[r2SCAN+rVV10] Sr3P2 in I-42d: lattice thermal conductivity κa at 300 K from r2SCAN BTE calculations = 1.34 W/mK, lattice thermal conductivity along the b axis at 300 K (BTE, r2SCAN) = 1.34 W/mK, lattice thermal conductivity along the c axis at 300 K (BTE, r2SCAN) = 1.39 W/mK, phonon mean free path at which the normalized cumulative κL reaches 0.5 (BTE with r2SCAN, T = 300 K) = 35.9 nm, isotropic average of the lattice thermal conductivity tensor at 300 K without isotopic disorder (phonon Boltzmann equation, r2SCAN meta-GGA) = 1.35 W/mK, τ_4ph⁻¹/τ_tot⁻¹ for heat-carrying modes (r2SCAN-BTE, T = 300 K) = 7.0 %